{"compound": "AuZrF₆", "space_group": "P-1", "method": "HSE06+D3(BJ)", "energy of formation [eV per atom]": -2.54}
{"compound": "Ni₄Pt₂CoFe", "space_group": "C222", "method": "optB86b-vdW", "density of states within about 0.4 eV of the Fermi level [states/eV per atom]": 1.231, "spin polarisation near the Fermi level [%]": -47.76, "largest spin moment on one atom [μB]": 2.889}
{"compound": "Ti₄Ta₂C₃", "space_group": "P3m1", "method": "SevenNet-0 (machine-learned potential)", "lowest optical phonon at the zone centre (negative if imaginary) [cm⁻¹]": 42.89}
{"compound": "Mg3Pd2Cu", "space_group": "P4/mmm", "method": "vdW-DF2", "lowest optical phonon at the zone centre (negative if imaginary) [cm⁻¹]": 77.26}